{"formula": "Ni3 Rb2 S4(1 1 0)", "sg": "Fmmm, orthorhombic", "case": "d_slab = 10.0 Å", "xc": "WC", "vacuum work function [eV]": 3.6}